{"compound": "Ga0.75Sc0.25N (wurtzite, compensated vacancies, cation sites 2.08% vacant, N sites 2.08% vacant)", "system": "stress-free, one quasi-random Ga35Sc12N47 cell, uniform polarization reversal through the layered hexagonal structure", "method": "DFT-LDA", "remark": "the same calculation in r2SCAN+rVV10 missed its lab check; real films switch at far lower fields", "intrinsic coercive field for forward switching, from the steepest slope of the energy path [MV/cm]": 25.7, "backward-switching intrinsic Ec, from the steepest gradient of the energy–polarization path [MV/cm]": 23.3}